hexagonal tungsten mononitride (P6₃/mmc) by DFT (PBEsol) => DOS near EF (about ±0.4 eV) 0.411 states/eV per atom